Simulation summary

[DFT-LDA] YPd2Ga3 [P6/mmm]: magnetization M = 0.00 μ_B/atom
[r2SCAN+rVV10] Sn2(BO3)I [P321]: magnetization M = 0.00 μ_B/atom
[DFT (r2SCAN)] NaGaTeSe [Cc]: magnetization M = 0.00 μ_B/atom
[DFT (r2SCAN)] CaYO(BO3) [R32]: magnetization M = 0.00 μ_B/atom
[DFT (r2SCAN)] Cr8Al3B6 [Cmmm] (remark: the magnetic order is undecided): magnetization M = 0.05 μ_B/atom
[DFT (r2SCAN)] IO3 [R-3]: magnetization M = 0.00 μ_B/atom
[DFT (r2SCAN)] CaSnP2Se6 [P1]: magnetization M = 0.00 μ_B/atom
[r2SCAN+rVV10] Li2In2GeSe6 [Cc]: magnetization M = 0.00 μ_B/atom
[DFT (r2SCAN)] KHfSe2 [P63/mmc]: magnetization M = 0.00 μ_B/atom
[r2SCAN+D4] Hg2SO3F2 [P21/m]: magnetization M = 0.00 μ_B/atom
[r2SCAN+rVV10] NaMoO3(OH)·H2O [P2_1]: magnetization M = 0.00 μ_B/atom
[DFT (r2SCAN)] disodium tungstate [Fddd]: magnetization M = 0.00 μ_B/atom
[DFT (r2SCAN)] Na9Ga25N25 [P3m1] (remark: the magnetic order is undecided): magnetization M = 0.01 μ_B/atom
[DFT (r2SCAN)] Cs3CdH4F [I4/mcm]: magnetization M = 0.00 μ_B/atom
[DFT (r2SCAN)] NaTl-type LiCd [Fd-3m]: magnetization M = 0.00 μ_B/atom
[DFT (r2SCAN)] Cs3BO3 [Pbam]: magnetization M = 0.00 μ_B/atom
[r2SCAN+rVV10] GaTeI [Pmn2_1]: magnetization M = 0.00 μ_B/atom
[DFT (r2SCAN)] CeRhPN [P4/nmm]: magnetization M = 0.00 μ_B/atom
[DFT (r2SCAN)] CsSb(CO3)F2 [P-1]: magnetization M = 0.00 μ_B/atom
[DFT (PBEsol)] SrPb5Sn2 [I4/mmm]: magnetization M = 0.00 μ_B/atom
[r2SCAN+rVV10] WCI2 [Imm2]: magnetization M = 0.00 μ_B/atom
[DFT (r2SCAN)] TlPt2Se3 [P6_3mc]: magnetization M = 0.00 μ_B/atom
[DFT (r2SCAN)] B2 YMg: magnetization M = 0.00 μ_B/atom
[DFT (r2SCAN)] YAu6 [R-3]: magnetization M = 0.00 μ_B/atom